First-principles data

hybrid DFT (HSE06) predicts that La3YW4B16 (space group Pm) (temperature: 300) has a largest principal value of the lattice thermal conductivity tensor at 300 K (HSE06, phonon BTE) of 50.59 W/m·K, an average lattice thermal conductivity without isotope scattering at 300 K from the Boltzmann transport equation using HSE06 of 36.96 W/m·K, a τ_4ph⁻¹/τ_tot⁻¹ for heat-carrying phonons at T = 300 K (HSE06, Boltzmann equation) of 1.6 %, a MFP below which phonons contribute 50% of κ_lat at 300 K (HSE06, BTE) of 220.4 nm, a κ_ph(300 K) along a from HSE06 Boltzmann transport calculations of 31.09 W/m·K and a HSE06-BTE κ_l ∥ b at 300 K of 50.59 W/m·K.